{"formula": "Ga2Al2TeSe5", "sg": "P1", "xc": "DFT-r2SCAN", "harmonic mean of the directional hole effective masses [m_0]": 1.132, "highest zone-center phonon frequency of the computed cell [1/cm]": 408.9, "ΔE_mix vs. Cc GaAlSe3 and Cc GaAlTe3 [meV atom⁻¹]": 0.766}